andalusite (Al2SiO5), Sn replacing Al (6-fold site), 1/8 substitution by PBEsol => ΔE_sub 6.20 eV